First-principles data

With r2SCAN+rVV10, we obtain for La2SbTe3 (space group P4/nmm) a magnetic moment per atom of 0.0 μB/atom.

Calculations on DyMn6GaGe5 (space group P-6m2) with DFT-r2SCAN (remark: 4f moments left out) yield a magnetic moment per atom of 0.0 μB/atom.

With r2SCAN+rVV10, we obtain for NaBaBS3 (space group C2/m) a magnetic moment per atom of 0.0 μB/atom.

With r2SCAN+rVV10, we obtain for PbNaRbO3 (space group P21/m) a magnetic moment per atom of 0.0 μB/atom.

Calculations on CuGdBr (space group P-3m1) with r2SCAN+rVV10 yield a magnetic moment per atom of 0.0 μB/atom.

With DFT-HSE06, we obtain for MgVP4O12 (space group C2/c) (remark: the magnetic order is undecided) a magnetic moment per atom of 0.2 μB/atom.

With DFT-HSE06, we obtain for Sr3VO6 (space group Cm) a magnetic moment per atom of 0.0 μB/atom.

With DFT-r2SCAN, we obtain for Li2In(HPO4)(PO4) (space group P21) a magnetic moment per atom of 0.0 μB/atom.

Calculations on La4N2Cl (space group R-3m) with r2SCAN+rVV10 yield a magnetic moment per atom of 0.0 μB/atom.

Calculations on antipovite (Cu5O10P2) with DFT-r2SCAN yield a magnetic moment per atom of 0.0 μB/atom.

With r2SCAN+rVV10, we obtain for antiperovskite Sr3SbN a magnetic moment per atom of 0.0 μB/atom.

Calculations on Mn12Ge4N3 (space group P4/m) with DFT-r2SCAN (remark: the magnetic order is undecided) yield a magnetic moment per atom of 0.0 μB/atom.